{"compound": "Cd2SSe", "space_group": "No. 31", "method": "DFT (LDA)", "d_max from Se to its first coordination shell [Å]": 2.597}